DFT results

Formula; Space group; Method; Theoretical smallest direct gap [eV]
Ga₂AgS₃Cl; Cm; HSE; 2.635